DFT results

formula & symmetry & theory & volume per atom [Å3/atom] \\
\hline
tetragonal Sn₂C & I4₁/amd & r2SCAN meta-GGA & 21.8 \\
rhombohedral Zr₃ScO₃N₃ & R3̄ & r2SCAN meta-GGA & 12.8 \\
monoclinic GaAu₃ZnSe₄ & Pm & r²SCAN+rVV10 & 22.3 \\
monoclinic HfLaSbO₅ & P2₁/c & r²SCAN+rVV10 & 14.2 \\
monoclinic Si₂S₅ & C2/c & r²SCAN+rVV10 & 26.0 \\
monoclinic Pb₂Os₅Na₃ & P2₁/c & r2SCAN meta-GGA & 22.3 \\
orthorhombic CoBr₂ & Pna2₁ & HSE06 hybrid DFT & 33.0 \\
tetragonal Ca₄SrSi₂ & P4/nmm & r2SCAN meta-GGA & 32.7 \\
orthorhombic Mo₂Sc₃LuN₆ & C222 & r2SCAN meta-GGA & 11.1 \\
triclinic InCuBi₂O₆ & P1̄ & r²SCAN+rVV10 & 13.4 \\
rhombohedral Be₅CaP₄ & R3m & r2SCAN meta-GGA & 14.7 \\
orthorhombic CuInO₅As & Pnnm & r²SCAN+rVV10 & 13.9 \\